DFT results

- InGaAlP3 [Cm], (010)-oriented surface, 5.9 Å thick film: LDA electron affinity χ 5.09 eV